Calculated properties

Formula	Symmetry	Functional	Width of hyperbolic range [eV]	Mean interband ε2 from 800 to 2500 nm
GaCa	Cmcm, no. 63	DFT (r2SCAN)	0.70	16